1. trigonal GaSrGeH(101̄0) surface (space group P3m1), Sr termination above Ge, from the bulk band edges: r2SCAN meta-GGA E_vac − E_VBM 2.17 eV
2. orthorhombic Te₂SO₇(110) surface (space group Pmn2₁), O termination above 2 O, from the bulk band edges: HSE06 hybrid DFT E_vac − E_VBM 8.57 eV
3. Ba8In8O19 (space group Cm), (110) surface, ending in Ba over O and InO, from the bulk band edges: r2SCAN meta-GGA E_vac − E_VBM 3.62 eV
4. beta-berlinite (aluminum orthophosphate), (101̄0) facet, half a layer of AlP termination above 2 O, from the bulk band edges: HSE06 hybrid DFT E_vac − E_VBM 9.13 eV
5. Na2CaP2O7 (space group P-1), (001) surface, ending in NaO over O, from the bulk band edges: r2SCAN meta-GGA E_vac − E_VBM 6.85 eV
6. corderoite (Hg₃S₂Cl₂), (100) facet, Hg termination above 2 S, from the bulk band edges: r²SCAN+rVV10 E_vac − E_VBM 6.47 eV
7. orthorhombic Al₆Ba₂O₁₁(001) surface (space group Pnnm), AlO₂ (out of AlO₄) termination above Ba₄Al₂O₆, from the bulk band edges: r2SCAN meta-GGA E_vac − E_VBM 5.34 eV
8. HfTi2Pd4Sb4 (space group I-42m), (101) surface, ending in Sb over Pd, from the bulk band edges: HSE06 hybrid DFT E_vac − E_VBM 5.00 eV
9. orthorhombic RhPdAgO₄(001) surface (space group Imma), 2 O termination above 2 Rh, from the bulk band edges: r2SCAN meta-GGA E_vac − E_VBM 5.25 eV
10. monoclinic LaSiP₃(102) surface (space group P2₁/c), 0.5 P (out of SiP) termination above La, P, SiP₀.₅ (out of SiP) and P, from the bulk band edges: r2SCAN meta-GGA E_vac − E_VBM 4.43 eV
11. Rb2AgCl3 (space group Pnma), (100) surface, ending in Rb over Cl, from the bulk band edges: HSE06 hybrid DFT E_vac − E_VBM 6.34 eV
12. rock-salt cadmium(II) sulfide(311) surface, half a layer of S termination above Cd, from the bulk band edges: HSE06 hybrid DFT E_vac − E_VBM 6.06 eV; vs lab value: CdS (phase not stated): ionisation energy 7.26 eV (photothreshold)